WC run on FeAl5Cd [Ama2] (remark: doubtful: it includes the strain energy of another functional's geometry) finished: mixing energy relative to FeAl6 and FeCd6 in the Cmcm structure = 21.70 meV atom⁻¹